Calculated properties

We ran r2SCAN meta-GGA on VReFe$_4$ in F$\bar{4}$3m, cubic (+2% biaxial strain in the (001) plane) (remark: doubtful) and found that its electronic DOS in a window of about ±0.2 eV centered on the Fermi energy is 0.980 states/eV per atom, its spin polarization near the Fermi level is -35.73 %, its largest atomic spin magnetic moment is 2.705 Bohr magnetons, its element-resolved orbital moment for the most magnetic element is 0.065 Bohr magnetons, its energy difference ΔE with respect to the unstrained lattice is 9.329 meV/atom and its average in-plane stress (σ$_{xx}$ + σ$_{yy}$)/2 (tensile > 0) is 5.633 GPa.